DFT results

According to rev-vdW-DF2//r²SCAN+rVV10, the reaction [C4H10O3P]* + MoCl5 → Cl* + [C4H10O3P]MoCl4* at a full inhibitor layer of butylphosphonic acid (bound by BuPO3H2 → PC4H10O3* + ½ H2; 5.4 per nm²), less one molecule per cell, on W (110), bare (1.48 nm² cell) (remark: not checked against measurements; the reference layer relaxed to a lower form; the top may be a constrained point on the way into the layer) has a transition-state energy (relative to the separated reactants) of -1.57 eV.

At the r²SCAN ΔSCF on r²SCAN+rVV10 geometries level, a surface Ru atom (bonded to H and 9 Ru; 1.2 Å below the adsorbate-free surface's top heavy atom) beside the adsorbed product of the step Hf(NMe2)4 → Hf(NMe2)3* + NMe2* on Ru(0001), with a quarter layer of O in hcp hollows (2×2) (coverage 0.99 per nm²) (remark: its lab check passed, but had no case like this; the product may have lower forms) shows a core-level Ru 3d5/2 binding energy (from the Fermi level, calibrated to one measured line) of 279.51 eV, a core-level Ru 3d5/2 binding-energy shift (relative to the substrate's own line) of -0.49 eV, an initial-state part of the Ru 3d5/2 shift (relative to the substrate's own line) of -0.45 eV and a final-state (screening) part of the Ru 3d5/2 shift (relative to the substrate's own line) of -0.04 eV.